When an H atom (of a hydroxyl; nearest O at 0.974 and 2.18 Å; its O has Ga at 1.97 Å (which has 5 O), Ga at 1.97 Å (5 O)) at interstitial H (charge +1; as a hydroxyl; nearest metals Ga at 2.4 Å, Ga at 2.5 Å, Ga at 2.9 Å, Ga at 2.9 Å and In at 3.4 Å) in amorphous phase of In-Ga-Zn-O with 2:3:1 cation stoichiometry is calculated with DFT (r2SCAN) (remark: such values missed their lab check, which had only other elements; a learned potential made the glass), the quadrupolar coupling C_Q(²H) is 0.272 MHz and the electric-field-gradient (EFG) asymmetry η is 0.04.